Calculated properties

- potassium lanthanum hafnium oxide (KLaHf$_2$O$_6$) (Amm2), pressure: 5 GPa: PET-OMat-S (machine-learned potential) cell volume per atom 13.6 A^3/atom
- NbCo4B2 (Cmmm), no spin: HSE06 (remark: doubtful: it includes the strain energy of another functional's geometry) energy difference ΔE relative to the calculation started from ferromagnetic (FM) order 536.1 meV per Co atom
- FePt$_2$Ni intermetallic (P4/mmm), +0.75% isotropic strain within the (001) plane: HSE06 density of states N(E) averaged over approximately E$_F$ ± 0.2 eV 0.255 states/eV per atom, electron spin polarization in an energy window around E$_F$ -40.64 %, largest on-site spin moment 3.746 Bohr magnetons
- vanadium oxide (V$_2$O$_5$) (P-1): LDA (remark: doubtful) electron effective mass m* 3.19 mₑ
- Cd$_2$Al intermetallic (Immm): SCAN (remark: doubtful: it includes the strain energy of another functional's geometry) formation enthalpy 0.10 eV/atom
- ZrIr$_7$ intermetallic (Fm-3m), +2% uniaxial deformation along [110]: HSE06 theoretical band gap 0.00 eV
- FeCo$_4$Ni$_8$ intermetallic (C2/m), pressure: 6 GPa: r2SCAN total magnetic moment per atom 1.20 μ_B/atom
- Ti4Rh4Sb3As (P-43m): HSE06 theoretical band gap 1.51 eV